Calculations on HgPd5 in Cm with DFT-r2SCAN yield an average volume per atom of 16 Å3/atom.